Calculated properties

[DFT (LDA)] (0 0 1) Zr₃Zn₂O surface (P4₁32), 3.6 Å slab: E_vac − EF = 3.65 eV
[DFT (LDA)] IrSF, Pb_Ir in a sheet, on 1 of 12 sublattice sites (remark: doubtful): E_vac − EF = 5.47 eV
[DFT-PBEsol] (0 1 0) LaY₅Bi₆ surface (C2/m), 13.4 Å slab: E_vac − EF = 3.93 eV
[DFT (LDA)] (1 1 0) ScPd₂Pb surface (Fm3̄m), 9.3 Å slab: E_vac − EF = 4.26 eV
[DFT-HSE06] SrIn2Bi, (100) film, about 10 Å thick (on the ordered crystal's own axes), with Tl for the outermost In: E_vac − EF = 2.96 eV
[DFT-PBEsol] LaCrAs2, (11-20) film, about 8 Å thick (on the ordered crystal's own axes), with Sm for the outermost La: E_vac − EF = 3.77 eV
[WC] (1 0 1) Fe₄Zn₃ surface (I4/mmm), 8.6 Å slab: E_vac − EF = 3.38 eV
[r2SCAN+rVV10] (1 1 0) MnNiN₂ surface (I4̄2d), 4.5 Å slab: E_vac − EF = 4.88 eV
[DFT-HSE06] Ba₃Au₄, (010)-cut slab, thickness of about 12 Å, with substitution of the outermost Au by Cu: E_vac − EF = 2.38 eV
[DFT-PBEsol] Y3CuAl5 (P-62m), (10-10) surface, 18.1 Å film: E_vac − EF = 3.36 eV
[DFT-PBEsol] (1 0 0) Zr₂PdAl₂ surface (P4/mbm), 19.4 Å slab: E_vac − EF = 3.58 eV
[SCAN+rVV10] Rh2InSn (I4/mmm), (100) surface, 4.4 Å film: E_vac − EF = 4.66 eV
[vdW-DF3-opt1] (112̄0) Ba₂PdGe surface (R3m), 6.7 Å slab: E_vac − EF = 2.83 eV
[optB86b-vdW] (1 0 0) AuAsTe surface (C2/m), 11.9 Å slab: E_vac − EF = 4.76 eV
[mBEEF] TiTaAl, (101̄0)-cut slab, approximately 8 Å thick: E_vac − EF = 4.06 eV
[DFT-PBEsol] RuCu, (112̄0)-cut slab, approximately 8 Å thick: E_vac − EF = 4.60 eV
[rMS-RPBEl] IrRh₂, (001)-cut slab, approximately 11 Å thick: E_vac − EF = 5.26 eV
[optB88-vdW] Fe2P2O7 (C2/m), (010) surface, 8.0 Å film: E_vac − EF = 4.47 eV
[rev-vdW-DF2] (1 1 0) Nb₂MoZn surface (P4/mmm), 6.9 Å slab: E_vac − EF = 4.92 eV
[HSEsol] (1 0 0) Ag₄Cu surface (Cmcm), 4.0 Å slab: E_vac − EF = 4.47 eV
[DFT (LDA)] (1 0 0) Ca₂Mg₅Y surface (I4/mmm), 10.7 Å slab: E_vac − EF = 3.42 eV
[r2SCAN+rVV10] (1 1 0) RuPtNi₂Al₄ surface (P4mm), 4.2 Å slab: E_vac − EF = 4.95 eV
[DFT-HSE06] VPd₃, (111)-cut slab, thickness of about 11 Å, with substitution of the outermost Pd by Zn (remark: doubtful): E_vac − EF = 4.29 eV
[DFT-r2SCAN] (101̄0) MAX-phase V₂GaC surface, 10.0 Å slab: E_vac − EF = 4.01 eV